Computed values

GGA-PBEsol gives orthorhombic GaY (Cmcm, No. 63) (uniaxial [100] strain of +2%, laterally clamped) a density of states within about 0.2 eV of the Fermi level of 0.834 states/eV per atom, a mean Fermi velocity of 3.013 10⁵ m/s, an energy relative to the unstrained cell of 3.137 meV/atom and a uniaxial stress, positive in tension of 2.178 GPa.

r²SCAN gives tetragonal Y2La2Ge2O (I4/mmm, No. 139) a density of states within about 0.2 eV of the Fermi level of 0.966 states/eV per atom, a shear modulus (Hill average) of 42.68 GPa, a Young's modulus (Hill average) of 108.5 GPa, an elastic constant C11 of 162.2 GPa, an elastic constant C12 of 51.83 GPa and an elastic constant C13 of 38.53 GPa.